Computed values

Calculations on the Si-terminated (021) surface of C49-TiSi2 containing one Zn-on-Ti point defect at a depth of 4.2 Å (b the longest axis and a the shortest) with rev-vdW-DF2 (remark: the real surface would probably be partly covered by its own adatoms) yield a height of the zinc atom over the uppermost atoms of the pristine surface of -3.84 Å, a Zn offset from the lattice site of 0.39 Å, a d_min(Zn–Si) of 2.46 Å, a Zn Bader charge of 0.27 e and a maximum host-atom displacement of 0.13 Å. Calculations on Zn in place of one Ti atom 1.1 Å below the Si/Ti-terminated Ti5Si3(0001) surface (Zn relaxes off the site) with rev-vdW-DF2 yield a height of the zinc atom over the uppermost atoms of the pristine surface of -0.04 Å, a Zn offset from the lattice site of 1.09 Å, a d_min(Zn–Si) of 2.37 Å, a d_min(Zn–Ti) of 2.86 Å, a Zn Bader charge of -0.10 e and a maximum host-atom displacement of 0.13 Å. With rev-vdW-DF2, we obtain for Zn in place of one Si atom 3.4 Å below the Si/Ti-terminated TiSi(210) surface (axes b < c < a) a height of the zinc atom over the uppermost atoms of the pristine surface of -3.34 Å, a Zn offset from the lattice site of 0.03 Å, a d_min(Zn–Si) of 2.38 Å, a d_min(Zn–Ti) of 2.57 Å, a Zn Bader charge of -0.93 e and a maximum host-atom displacement of 0.08 Å.